First-principles data

amorphous SiO2 with 4.1 OH per nm², reaction O-H* + Mo(NtBu)2(NMe2)2 → O-Mo(NtBu)2(NMe2)* + HNMe2 (Mo(NtBu)2(NMe2)2 = bis(tert-butylimido)bis(dimethylamido)molybdenum) at a full inhibitor layer of acetic acid (bound by AcOH + OH* → C2H3O2* + H2O; 3.4 per nm²), 1.45 nm² cell | optB88-vdW//r2SCAN+rVV10 (remark: not checked against measurements; an unconfirmed saddle; one patch of a glass that a learned potential made; the slab has a lower form) | transition-state energy relative to the separated reactants -0.48 eV | transition-state energy relative to the adsorbed state 0.70 eV